HSE06 on r2SCAN+rVV10 geometries predicts that planar-constrained hexagonal h-AlN with 8.33% of the cations replaced by Ca and 8.33% by Hf (clamped to the wurtzite phase's (0001) plane at 0% biaxial strain, one quasi-random Al40Ca4Hf4N48 cell) (remark: not checked against measurements) has a valence band offset (this phase's VBM minus the wurtzite film's, aligned on the anions) of 0.87 eV and a conduction band minimum relative to that of the wurtzite film, aligned at the anions of 0.09 eV.
HSE06 on r2SCAN+rVV10 geometries gives layered hexagonal (held flat) AlN with Mg on 8.33% of the cation sites and Si on 8.33% of the cation sites (clamped to the wurtzite phase's (0001) plane at 0% biaxial strain, one quasi-random Al40Mg4Si4N48 cell) (remark: not checked against measurements) a valence band offset (this phase's VBM minus the wurtzite film's, aligned on the anions) of 1.18 eV and a conduction band minimum relative to that of the wurtzite film, aligned at the anions of 0.79 eV.
HSE06 on r2SCAN+rVV10 geometries predicts that Ca-substituted ZnO in the layered hexagonal phase, kept flat, with Ca at 25% cation-site occupancy (clamped to the wurtzite phase's (0001) plane at -3% biaxial strain, one quasi-random Zn36Ca12O48 cell) (remark: not checked against measurements) has a valence band offset (this phase's VBM minus the wurtzite film's, aligned on the anions) of 0.19 eV and a conduction band minimum relative to that of the wurtzite film, aligned at the anions of -0.01 eV.
HSE06 on r2SCAN+rVV10 geometries gives layered hexagonal (held flat) GaN with Ca on 8.33% of the cation sites and Si on 8.33% of the cation sites (clamped to the wurtzite phase's (0001) plane at 0% biaxial strain, one quasi-random Ga40Ca4Si4N48 cell) (remark: not checked against measurements) a valence band offset (this phase's VBM minus the wurtzite film's, aligned on the anions) of 0.16 eV and a conduction band minimum relative to that of the wurtzite film, aligned at the anions of 0.10 eV.